Simulation summary

When tetragonal MnIr (112) on a cubic MgSe2 (110) substrate is calculated with r²SCAN+rVV10, the minimum distance across the interface d_min is 2.47 Å and the interfacial dipole energy is -0.688 eV. When cubic ZrRu (110) on a cubic LuNiSb (110) substrate is calculated with r²SCAN+rVV10, the minimum distance across the interface d_min is 2.60 Å and the interfacial dipole energy is 0.660 eV. We ran r²SCAN+rVV10 on Fd-3m TiW(100) [bcc (100)] on 6H SiC(10-10) and found that its minimum distance across the interface d_min is 2.03 Å and its interfacial dipole energy is -0.728 eV. We ran r²SCAN+rVV10 on Imma BaAg2(011) on F-43m InP(110) and found that its minimum distance across the interface d_min is 2.63 Å and its interfacial dipole energy is -2.45 eV. When α-Al (100) on a Ruddlesden-Popper Ca3Ti2O7 (100) substrate is calculated with r²SCAN+rVV10, the minimum distance across the interface d_min is 1.82 Å and the interfacial dipole energy is 2.77 eV. We ran r²SCAN+rVV10 on L12 Ni3Si (110) on a tetragonal AgGaS2 (101) substrate and found that its minimum distance across the interface d_min is 2.15 Å and its interfacial dipole energy is -0.862 eV. When fcc Au (111) on a rhombohedral NdAlO3 (0001) substrate, fit 4 is calculated with r²SCAN+rVV10, the minimum distance across the interface d_min is 2.31 Å and the interfacial dipole energy is 1.15 eV. We ran r²SCAN+rVV10 on cubic Laves phase YPt2 (100) on a tetragonal CaMoO4 (001) substrate and found that its minimum distance across the interface d_min is 2.19 Å and its interfacial dipole energy is -0.197 eV.